PET-MAD-S 1.6 (machine-learned potential) run on ZnGeN2 (space group R3m), (11-20) surface, 4.8 Å film finished: surface energy per unit area = 1.51 J/m^2
AM05 run on Rb2SiH5F (space group I4mm), neutral Rb vacancy, 36-atom cell, from the pure elements (remark: doubtful: it includes the strain energy of another functional's geometry) finished: formation energy E_f = 3.20 eV
vdW-DF-C09 run on 1T-TiSe2, Pb atom occupying a Ti lattice site (Pb_Ti), 1 in every 9 substituted finished: average DOS within approximately ±0.4 eV of the Fermi level = 0.364 states/eV per atom
DFT-r2SCAN run on Zr4C2TeSe (space group P-6m2, no. 187), Hf atom occupying a Zr lattice site (Hf_Zr) (site 1 of 2), 1 in every 16 substituted finished: average DOS within approximately ±0.4 eV of the Fermi level = 0.237 states/eV per atom
OFR2 run on Bi2InFeO6 (space group R3, no. 146) finished: maximum site-projected spin moment = 3.954 μ_B
DFT-HSE06 run on B19′ TiPd, (010) surface plane, slab thickness = 13.6 Å (remark: doubtful: it includes the strain energy of another functional's geometry) finished: surface energy per unit area = 1.91 J/m^2
r2SCAN+D3(BJ) run on ordered Ga0.875Al0.125P (space group Pm, no. 6), neutral Ga-site vacancy (V_Ga) (site 3 of 5), 32 atoms/cell (remark: doubtful: the moment doesn't fit the electron count, so bands are partly filled on this k-mesh) finished: net spin magnetic moment per cell = 2.852 μ_B, maximum site-projected spin moment = 0.373 μ_B
DFT-PBEsol run on ScAgZn2 (space group Fm-3m, no. 225), Hf atom occupying a Sc lattice site (Hf_Sc), 1 in every 8 substituted finished: average DOS within approximately ±0.4 eV of the Fermi level = 0.357 states/eV per atom
DFT-PBEsol run on cubic BaTiO3 (space group Pm-3m) finished: lattice parameter a = 3.972 Å, crystallographic density Dx = 6.179 g/cm^3, mean NN distance = 2.151 Å, mean bond length at the Ba site for 12-fold coordination = 2.809 Å [measured: a = 4.01 Å (cubic perovskite), density 6.017 g/cm³ (cubic, above 393 K)]
DFT-PBEsol run on NiAg2CuO4 (space group P2/m, no. 10), Fe atom occupying a Ni lattice site (Fe_Ni), 1 in every 4 substituted (remark: doubtful) finished: average DOS within approximately ±0.4 eV of the Fermi level = 0.525 states/eV per atom, spin polarisation of the electronic states near the Fermi level = 1.19 %, net spin magnetic moment per cell = 2.156 μ_B, maximum site-projected spin moment = 1.357 μ_B
SOGGA11 run on MgZn3Sn2O8 (space group Imm2), neutral Zn vacancy (6-fold site), 28-atom cell, from the pure elements (remark: doubtful: it includes the strain energy of another functional's geometry) finished: formation energy E_f = 4.62 eV
DFT-PBEsol run on Ba3In4Ge2 (space group C2/m, no. 12), (010) surface plane, slab thickness = 7.1 Å finished: work function φ = 3.05 eV